Calculated properties

r²SCAN run on orthorhombic NiZrSi2 [Cmcm], (0 0 1) surface plane, 5.7-Å-thick slab finished: workfunction = 4.48 eV